## Ir(CH2CHCHCH2)Cp adsorbed on Ir(211) precovered with 7.7 NH per nm², A = 1.82 nm²
RPBE//rev-vdW-DF2 results
remark: the same calculation in rev-vdW-DF2 missed its lab check on clean surfaces
formation energy (against Ir(CH2CHCHCH2)Cp(g)): 0.72 eV
change in adsorption energy from the clean surface (positive if weaker): 2.56 eV

## single Nb adatom at a triangular-microfacet step edge (B step) on the (111) face of Cu
DFT-PBEsol results
remark: the adatom is metastable, as it's lower once it enters or rearranges the surface; functionals disagree on its spin
energy at the step's foot relative to the terrace: -1.178 eV

## a Si dangling bond (backed by two Si and one Ge) near the interface of SiO2 on Si0.5Ge0.5(001) strained to Si, 0.8 Å into the Si0.5Ge0.5 from interface 2, total charge 0, reaction: Si• + H2 → Si-H + H
DFT-r2SCAN results
remark: one path at one site in one model; the same calculation in HSE06 missed its lab check
reaction energy from separated reactants to separated products: 1.27 eV

## reaction HCl* → Cl* + H* on Ni-terminated δ-Ni2Si(100) (axes b < a < c) precovered with 3.8 SiCl per nm², A = 1.05 nm²
harmonic transition-state theory on r2SCAN+rVV10//rev-vdW-DF2 results
remark: the same calculation in rev-vdW-DF2 missed its lab check on clean surfaces' barriers
log10 of the forward rate constant in s⁻¹ (200 °C): 12.0
log10 of the forward rate constant in s⁻¹ (300 °C): 12.1
log10 of the forward rate constant in s⁻¹ (400 °C): 12.1
log10 of the backward rate constant in s⁻¹ (300 °C, per site at unit coverages): 5.1

## N-substituted t-phase Hf0.5Zr0.5O2 (space group P42/nmc), 3.12% of anion sites N, 1.56% of O sites vacant for charge compensation, polar-phase (111) in-plane lattice, ε_∥ = -2%, this phase in its lowest-energy epitaxial orientation, single quasirandom Hf16Zr16O61N2 supercell
r2SCAN+rVV10 results
effective coordination number of N: 3.8
mean bond length of N: 2.148 Å

## non-crystalline SiO2 with free OH, rearranged, then with added HF at an areal density of 5.5 nm⁻², recoil ejection of H from the surface, kick along the outward normal to the H atom and not to its ligands, which has 1 H-F bond to the surface or its ligands and lies 2.42 Å below the highest atom, 1.45 nm² cell at 0 K, one trajectory after a recoil of 6.378 eV, the departing fragment being the kicked atoms with any ligands that hung on them, less any that have broken away
r2SCAN molecular dynamics results
remark: a learned potential made the glass
greatest force pulling the departing fragment back: 1.50 eV/Å
rise of the departing fragment at the greatest force: 0.08 Å

## the transition state of the gas-phase protolysis Pt(CH3)2(CO)2 + HI → Pt(CH3)I(CO)2 + CH4, singlet path
ωB97X-D3(BJ) results
magnitude of the imaginary frequency: 1123 cm-1
Pt-H distance (additional bond between the two reactants): 1.87 Å
Pt-H Mayer bond order (additional bond between the two reactants): 0.19
total Hirshfeld charge on the first reactant's atoms: 0.30 e

## BP (F-43m), cleavage on the (111) plane, cut between atomic planes 1.96 Å apart, with B outermost on one side and P on the other
DFT-r2SCAN results
remark: not checked against measurements
peak traction (in rigid separation): 39.4 GPa
opening at the peak traction: 0.53 Å

## OH/H-terminated Si0.5Ge0.5(100) (OH on Si and H on Ge in each dimer, alternating sides of the row), etch step (*Ge)(*GeH)(*Si)Si(OH) + HF(g) + HF(g) → (*Ge)(*Si)SiF(OH) + *GeH2 + HF(g) (HF breaking the Si-Ge dimer bond, with a second HF as the proton's relay), Si site with initial bond lengths Si–O 1.66 Å, Si–Si 2.36 Å, Si–Ge 2.40 and 2.46 Å, cleavage of the 2.46 Å bond, 1.22 nm² surface cell
RPBE//r2SCAN+rVV10 results
remark: r2SCAN+rVV10 missed its lab check on barriers; a higher saddle may lie on the way; one random arrangement of the alloy
activation barrier (from the adsorbed state): 1.44 eV

## wurtzite AlN (P63mc), Be on Al's site next to Zr on Al's site, charge +1, spin 1/2, about C1 symmetry, nucleus: Zr with 5 N at 2.02 to 2.90 Å, part of the defect, 3.79 Å from the atom with the most spin
DD-PBE0 on HSE06 geometries results
remark: the isotropic part is numerically unsure by about 3 MHz; the isotropic part lacks core polarization
isotropic ⁹¹Zr hyperfine coupling a: 0.27 MHz

## one adsorbed silver atom on the (110) surface of Ag
transition-state theory on PBEsol with r2SCAN+rVV10's prefactor results
remark: the same calculation in r2SCAN+rVV10 missed its lab check on barriers; the prefactor is assumed, and may be tenfold off
rate per path of exchange with a surface atom (25 °C): 2.6e+06 s⁻¹
rate per path of exchange with a surface atom (100 °C): 3.8e+07 s⁻¹
rate per path of exchange with a surface atom (250 °C): 8.2e+08 s⁻¹
rate per path of exchange with a surface atom (400 °C): 4.5e+09 s⁻¹

## pristine (101) facet of anatase TiO2, Cl atom (bonded to Al, and to Ti of the surface; one of 2 alike) of intact adsorbed AlCl3, 0.86 nm⁻² coverage
PBEsol ΔSCF on r2SCAN+rVV10 geometries results
remark: not checked against measurements
core-level Cl 2p3/2 binding-energy shift (relative to Cl bonded to Al in gaseous AlCl3): -1.99 eV

## Si-C bond breaking by aqueous N(CH3)4⁺ OH⁻ etchant in the Si(OSiH3)2(OH)-CH3 cluster model of low-k carbon-doped oxide, 1 M pre-complexed etchant, +3 explicit H2O, associative route
ωB97M-V/C-PCM//B3LYP-D4 results
remark: this method missed its lab check
Gibbs energy of the reactant complex relative to the separated reactants (25 °C): -21.3 kJ/mol
Gibbs energy of the first transition state relative to the separated reactants (Si-O forms, 25 °C): 40.5 kJ/mol
Gibbs energy of the intermediate relative to the separated reactants (adduct, 25 °C): 13.5 kJ/mol
Gibbs energy of the second transition state relative to the separated reactants (Si-C breaks and H transfer, 25 °C): 112.1 kJ/mol
Gibbs energy of the product complex relative to the separated reactants (25 °C): -109.8 kJ/mol

## Hf0.5Zr0.5O2 (orthorhombic, (100) orientation) on SiO2 (amorphous), Si atom (bonded to 4 O at 1.56 to 1.87 Å; 1.6 Å from the defect's centre; 4.6 Å into the amorphous SiO2 from the interface) at an O vacancy (charge +2; 5.7 Å into the amorphous SiO2 from the interface) in a stack
DFT-HSE06 results
remark: one small model of the interface; the alloy is an ordered stand-in; includes a wider rearrangement of the stack
intrinsic-atomic-orbital (IAO) charge of Si (ground state): 1.86 e

## gallium phosphide, Zr_Ga, total magnetic moment 1 μB for q = 0 and 2 μB for q = -1
DFT-r2SCAN results
remark: such values missed their lab check
emission width at 0 K (electron capture at charge 0): 0.10 eV
emission width at 0 K (hole capture at charge -1): 0.11 eV

## gaseous TeCl(NiPr2), name: chloro(diisopropylamido)tellurium
ωB97X-D3(BJ) results
Te-Cl distance: 2.373 Å
Te-N distance: 1.946 Å
Cl-Te-N angle: 102 degrees